Calculated properties

(112)-oriented Al5 Ga1 Sc2 surface (space group P4/mmm, tetragonal)
functional: r2SCAN
surface energy per unit area: 1.28 J/m2

Mn1 O3 Ra1 (space group P6_3/mmc, hexagonal), temperature: 300
functional: Boltzmann equation in r2SCAN
mean fractional phonon linewidth ⟨Γ/ω⟩ at T = 300 K from r²SCAN: 1.5 %
off-diagonal fraction κOD/κL at 300 K (BTE, r2SCAN): 0.95 %

ScRhSn (space group P-62m)
functional: r2SCAN
formation enthalpy: -0.90 eV atom⁻¹

F4 Fe1 Li1 (space group P2_1/c, monoclinic)
functional: r2SCAN+U
volume per atom: 10.9 Å³/atom

Au1 La1 O2 (space group P2/c, monoclinic)
functional: r2SCAN
bulk elastic modulus: 107 GPa

Cs2 Hg2 Se6 Si1 Zn1 (space group C2/c, monoclinic)
functional: r2SCAN
ρ: 5.42 g cm⁻³
energy relative to the most stable decomposition products: 24 meV atom⁻¹
atomization energy per atom: 2.77 eV atom⁻¹

Sc6OsCu5 (space group Immm)
functional: phonons alone in r2SCAN, at 300 K
electron MFP at 300 K from r²SCAN: 4.5 nm

Ba2BiGaO6 (space group Fm-3m)
functional: r2SCAN
volume per atom: 13.9 Å³/atom

RaAg (space group Cmcm)
functional: r2SCAN
net spin moment: 0.00 μB per atom

In2 Nb1 S2 (space group R3m, rhombohedral)
functional: r2SCAN+rVV10
net spin moment: 0.00 μB per atom

B1 O4 Re1 (space group I4_1/amd, tetragonal)
functional: r2SCAN
volume per atom: 8.8 Å³/atom

Hf2 N3 Sc1 (space group P6_3mc, hexagonal)
functional: r2SCAN
computed E_gap: 0.00 eV

K2 Sn1 Te6 Zn3 (space group C2/c, monoclinic), temperature: 300
functional: Boltzmann equation in PET-MAD, on a structure that the potential relaxed and DFT didn't
phonon ⟨Γ/ω⟩ at 300 K (MLIP, BTE): 19.17 %

N1 Tc3 (space group P-3m1, trigonal)
functional: r2SCAN
net spin moment: 0.00 μB per atom

ScCuBe4 (space group Cmmm)
functional: r2SCAN
r2SCAN resistivity of a square wire of width 8 nm at 300 K: 16.0 μΩ-cm

Ge4 Mg5 Te9 (space group P-3m1, trigonal)
functional: HSEsol
volume per atom: 25.9 Å³/atom

zinc-blende GaAs (space group F-43m)
functional: r2SCAN
ρ: 5.28 g cm⁻³
energy relative to the most stable decomposition products: -454 meV atom⁻¹
atomization energy per atom: 3.31 eV atom⁻¹
measured: density 5.3 g/cm³ (cubic, single crystal), cohesive energy 3.354 eV per atom

γ-germanium(II) telluride (space group Pnma, orthorhombic)
functional: r2SCAN+rVV10
ρ: 6.22 g cm⁻³
energy relative to the most stable decomposition products: 42 meV atom⁻¹
atomization energy per atom: 3.29 eV atom⁻¹
measured: GeTe (R3m): cohesive energy 589 kJ/mol (heats of formation); GeTe (rhombohedral, R3m): density 6.18 g/cm³ (300 K)

B6 Nb1 Ti2 (space group R-3m, rhombohedral)
functional: r2SCAN
r2SCAN resistivity of a square wire of width 8 nm at 300 K, including any spin-orbit correction: 17.7 μΩ-cm
electron Drude lifetime τD at T = 300 K from r2SCAN, with spin–orbit correction if any: 22.5 fs
Ziman resistivity ρe-ph at T = 77 K: 0.21 μΩ-cm
bare plasma frequency from the r2SCAN functional, after any correction for spin-orbit effects: 6.14 eV
d ln ρe-ph/dT at T = 300 K (r2SCAN, SOC-corrected where applicable): 0.521 % per K
ρ_max/ρ_min over directions (r2SCAN, SOC-corrected where applicable): 1.05

Cu1 Li1 S1 (space group F-43m, cubic)
functional: HSE06
computed E_gap: 2.31 eV
measured: Cu1 Li1 S1 (phase not stated): optical gap 2.0 eV (assuming indirect transition, sputtered film, optical transmission and reflection)

Be2 Ga1 Ge1 N3 O1 (space group Pmn2_1, orthorhombic), temperature: 300, grain: 20
functional: Boltzmann equation in PET-OMAD, on a structure that the potential relaxed and DFT didn't
Tr(κL)/3 at 300 K (BTE, ML interatomic potential): 11.70 W/mK
largest eigenvalue of the κl tensor at 300 K (MLIP + BTE): 14.47 W/mK
LTC in the most thermally resistive direction at 300 K from the phonon Boltzmann equation with MLIP force constants: 9.58 W/mK
MLIP-based Boltzmann-transport lattice thermal conductivity anisotropy (highest/lowest direction) at 300 K: 1.51
MLIP-BTE average κ_lat at 300 K with no isotope scattering: 11.95 W/mK
phonon ⟨Γ/ω⟩ at 300 K (MLIP, BTE): 1.62 %

Se1 Sn2 Te1 (space group R3m, rhombohedral)
functional: Boltzmann equation in r2SCAN+rVV10
off-diagonal fraction κOD/κL at 300 K (BTE, r2SCAN): 21.44 %
κL anisotropy (max/min) at 300 K from the r²SCAN phonon BTE: 1.13
lattice contribution to the thermal conductivity along the least conducting axis at 300 K, calculated by solving the BTE with the r²SCAN functional: 1.19 W/mK
mean relative spectral width of the phonon modes at 300 K from Boltzmann transport theory at the r²SCAN level: 5.77 %
average lattice thermal conductivity at 300 K from the Boltzmann transport equation with r2SCAN: 1.29 W/mK

(21-30)-oriented Ag1 Li2 surface (space group P6/mmm, hexagonal)
functional: PBEsol
work function φ: 3.19 eV

Bi1 Pd6 Zn1 (space group P4/mmm, tetragonal)
functional: the bands' velocities (r2SCAN, with PBEsol's spin-orbit correction)
intraband plasma energy at the r2SCAN level: 3.48 eV